First-principles data

| crystal | symmetry | system | method | work function [eV] |
|---|---|---|---|---|
| Ta$_{4}$WC$_{5}$ | C2/m | (100) slab, 4.5 Å film | HSE06 | 4.32 |
| Au$_{8}$In$_{2}$Ge | Immm | (001) slab, 5.9 Å film | GGA-PBEsol | 4.69 |
| Ti3Fe2Pd | P4/mmm | (110) surface, 6.1 Å film | r2SCAN+rVV10 | 4.51 |
| IrRhAl$_{4}$ | C2/m | (010) slab, 3.6 Å film | vdW-DF3-opt2 | 4.05 |
| Nb3WMo2 | - | (010) film, about 8 Å thick ({100} on the underlying tetragonal axes), with Ta for the outermost Mo | HSE06 | 3.75 |
| Ti$_{2}$Al | P$\bar{6}$2m | (10$\bar{1}$0) slab, 13.0 Å film | r2SCAN+D3(BJ)-ATM | 3.40 |
| Hf$_{3}$Cu$_{4}$Si$_{2}$ | P$\bar{6}$2m | (10$\bar{1}$0) slab, 16.2 Å film | r²SCAN | 3.48 |
| Nb$_{5}$Ge | Cmmm | (010) slab, 20.3 Å film | vdW-DF | 4.22 |
| HfNbTi$_{3}$C$_{5}$ | I4mm | (110) slab, 4.4 Å film | r2SCAN+D3(BJ)-ATM+SOC | 3.48 |
| Mg$_{2}$CuAl | - | thin (0001)-oriented layer, about 13 Å thick (on the ordered crystal's own axes), with Ca for the outermost Mg | r²SCAN | 2.78 |
| Mg5Au6Ga | Immm | (001) surface, 13.9 Å film | GGA-PBEsol | 4.09 |
| ZrNiGe | P4/nmm | (001) surface, 12.8 Å film | r2SCAN+rVV10 | 3.09 |